DFT (PBEsol) gives BaTiO3 (space group C2221) a lattice constant a of 5.709 Å, a lattice constant b of 9.850 Å, a lattice constant c of 13.90 Å, a density of 5.944 g/cm³, a mean distance to the nearest neighbour of 2.084 Å and a shortest distance from Ba to its first shell of neighbours of 2.769 Å. Measurements on BaTiO3 (P4mm) find a density of 6.04 g/cm³.
DFT (PBE) gives Sm4Co4Si5As2 (space group I4/mmm) a lattice constant a of 13.75 Å and a lattice constant c of 5.311 Å.
DFT (PBEsol) gives NiAs-type MoN a lattice constant a of 2.833 Å, a lattice constant c of 5.640 Å, a density of 9.317 g/cm³, a mean distance to the nearest neighbour of 2.159 Å, a shortest distance from Mo to its first shell of neighbours of 2.159 Å and a longest distance from Mo to its first shell of neighbours of 2.159 Å. Experiment gives MoN (hexagonal) a density of 9.2 g/cm³ (298 K).
DFT (PBE) predicts that Cr5B3 (space group I4/mcm) (-1.2% strain applied along the [001] axis) has a lattice constant a of 5.450 Å, a lattice constant c of 9.820 Å, a density of 6.658 g/cm³, a mean distance to the nearest neighbour of 2.085 Å, a shortest distance from Cr to its first shell of neighbours of 2.150 Å and a longest distance from Cr to its first shell of neighbours of 2.478 Å. Measurements on unstrained Cr5B3 (Cr5B3 type, I4/mcm) find a = 5.46 Å.